First-principles data

[LDA on PBEsol geometries] non-crystalline Co₂Si, quenched from the melt, started from a ferromagnetic spin configuration (remark: a learned potential made the glass): mean local moment magnitude = 0.28 Bohr magnetons, maximum atomic magnetic moment magnitude = 1.29 Bohr magnetons